With r²SCAN, we obtain for rhombohedral LaFeO3 (space group R-3c) (+2.4% biaxial strain in the (0001) plane, other dimensions held) (remark: doubtful: the gap is so narrow that the bands may be crossed or inverted) a computed band gap of 0.14 eV.
With GGA-PBEsol, we obtain for LaCuAuAg (space group R3m) a volume of 20.9 Å³ per atom.
With vdW-DF2, we obtain for ordered Mg0.25Cd0.5Hg0.25Te (space group #6) a computed smallest direct gap of 0.517 eV.
Calculations on Zn2MgSe3 (space group #44) with GGA-PBEsol yield a volume of 23.6 Å³ per atom.